| Crystal | Space group | Functional | Incompressibility [GPa] |
|---|---|---|---|
| Hg4TeS3 | P-43m | PBEsol | 54 |